zinc-blende AlP (F-43m), Cl on P's site, charge +2, no free-carrier scattering, 1e20 defects/cm³ / HSE06 (partly with r²SCAN force constants) + T-matrix and Boltzmann transport (remark: the same calculation in r2SCAN missed its lab check on dopants that give free carriers) / κ_L (300 K, defect mass perturbation only): 104 W/mK
GaN, interstitial Al atom, charge +3, no free-carrier scattering, 1e20 defects/cm³, averaged over directions / HSE06 (partly with r²SCAN force constants) + T-matrix and Boltzmann transport (remark: the same calculation in r2SCAN missed its lab check on dopants that give free carriers; the defect's scattering is probably a little low) / lattice thermal conductivity at room temperature with defect scattering from force-constant changes only (defect mass neglected): 79.1 W/mK
c-BN, substitutional Ru on the B site, charge +1, no free-carrier scattering, 1e20 defects/cm³ / r²SCAN + T-matrix and Boltzmann transport (remark: this method missed its lab check on dopants that give free carriers; the defect's scattering is probably a little low) / lattice thermal conductivity κ_L at room temperature for a boundary mean free path of 20 nm: 57.4 W/mK / lattice thermal conductivity κ_L at room temperature for a boundary mean free path of 100 nm: 144 W/mK / lattice thermal conductivity κ_L at room temperature for a boundary mean free path of 1000 nm: 247 W/mK
diamond (C), interstitial W atom, neutral / HSE06 (partly with r²SCAN force constants) + T-matrix and Boltzmann transport (remark: the same calculation in r2SCAN missed its lab check; rough, as it's largely extrapolated to long waves; from a small supercell, whose images affect the defect strongly) / κ_ph (T = 300 K, n_def = 1 × 10²¹ cm⁻³): 78.2 W/mK
β-Ga2O3, substitutional N on the O site, threefold (two tetrahedral Ga neighbors) O site, charge +1, N relaxed off the site, no free-carrier scattering, 1e20 defects/cm³, averaged over directions / PBEsol (partly with r²SCAN force constants) + T-matrix and Boltzmann transport (remark: the same calculation in r2SCAN missed its lab check on dopants that give free carriers; the defect's scattering is probably a little low) / κ_lat at room temperature with the defect modeled as a pure force-constant perturbation: 15.2 W/mK
AlSb, antimony monovacancy (V_Sb), charge +3, no free-carrier scattering, 1e20 defects/cm³ / HSE06 (partly with r²SCAN force constants) + T-matrix and Boltzmann transport (remark: the same calculation in r2SCAN missed its lab check on dopants that give free carriers; the defect's scattering is probably a little low; a lower structure may have been missed; this charge state may not be the stable one) / lattice thermal conductivity κ_L at room temperature for a boundary mean free path of 20 nm: 3.26 W/mK / lattice thermal conductivity κ_L at room temperature for a boundary mean free path of 100 nm: 5.42 W/mK / lattice thermal conductivity κ_L at room temperature for a boundary mean free path of 1000 nm: 8.33 W/mK
4H-SiC, substitutional Te on the C site, 4H polytype, quasi-cubic (k) C site, neutral, 1e20 defects/cm³, averaged over directions / r²SCAN + T-matrix and Boltzmann transport (remark: this method missed its lab check) / κ_L (300 K, defect mass perturbation only): 152 W/mK / κ_lat at room temperature with the defect modeled as a pure force-constant perturbation: 258 W/mK
AlN, substitutional Re on the Al site, neutral, 1e20 defects/cm³, averaged over directions / PBEsol (partly with r²SCAN force constants) + T-matrix and Boltzmann transport (remark: the same calculation in r2SCAN missed its lab check) / lattice thermal conductivity κ_L at room temperature for a boundary mean free path of 20 nm: 25.9 W/mK / lattice thermal conductivity κ_L at room temperature for a boundary mean free path of 100 nm: 47.7 W/mK / lattice thermal conductivity κ_L at room temperature for a boundary mean free path of 1000 nm: 65.7 W/mK